Computed values

Formula, Space group, System, Method, Remark, Result
Sr2La2Mg2TaSbO12(21-1) surface, "P21, no. 4", -, r²SCAN, may be polar, surface energy per unit area 1.49 J/m2
Mn3Pd2, "Pmmm, no. 47", -, r²SCAN+rVV10, -, V/N 14.6 Å³/atom
Li2Cr2O7, "P-1, no. 2", -, r²SCAN+rVV10, -, V/N 12.3 Å³/atom
GeMo31O47N, "P1, no. 1", -, r²SCAN+U, -, formation enthalpy -1.87 eV per atom
BeWN2, Pnnm, -, r²SCAN, -, formation enthalpy -0.90 eV per atom
LuCuSe2, "P63mc, no. 186", -, r²SCAN, -, r2SCAN-calculated ε_inf 8.47
SrLuScGa2OS6, P312, -, r²SCAN+rVV10, -, V/N 22.8 Å³/atom
BaCuSi(201) surface, "P213, no. 198", -, GGA-PBEsol, -, electron work function 3.10 eV
Li3CuMgBeAl4Se2S8, P1, -, r²SCAN, -, V/N 19.8 Å³/atom
Na14Cd3Sb4O20, "P1, no. 1", element: Na, r²SCAN, -, E_b of the most loosely bound Na atom 1.40 eV; deinsertion voltage for the most easily removed sodium atom 1.40 V; negative of the relaxation volume of the lowest-energy Na vacancy 13.1 Å3; change in total magnetization of the cell upon extraction of one sodium atom 1 Bohr magnetons; V_onset for Na extraction 1.40 V
Sr16Mn8O29, P1, -, r²SCAN+U, -, shear modulus of elasticity 68 GPa; modulus of elasticity 171 GPa
I-Cu2WS4, -, -, r²SCAN+rVV10, -, total magnetic moment per atom 0.00 μB per atom
Mg2MnNi2Cu(001) surface, "Cmcm, no. 63", -, r²SCAN, -, electron work function 3.48 eV
GdAg7ZnSn3Te4Se8, "P1, no. 1", -, r²SCAN, -, shear modulus of elasticity 11 GPa; modulus of elasticity 31 GPa
Ba3Sr9Bi4I4Br8, "P4/mmm, no. 123", -, HSE, -, formation enthalpy -1.81 eV per atom
Zr4O3, "R-3m, no. 166", -, GGA-PBEsol, -, total magnetic moment per atom 0.00 μB per atom